Crystal	System	Theory	Remark	Mean length of the O-Si bonds to the surface [Å]	Mean Bader charge of a molecule's largest adsorbed fragment [e]	Change in the cell's dipole moment from the uninhibited surface (positive if its positive end points outward) [e Å]
amorphous SiO2 with 4.1 OH per nm²	inhibitor layer of benzoic acid (bound by PhCOOH + OH* → C7H5O2* + H2O), 1.45 nm² cell, 0.7 molecules per nm²	r²SCAN+rVV10	one patch of a glass that a learned potential made; the slab has a lower form	1.66	-0.80	-0.09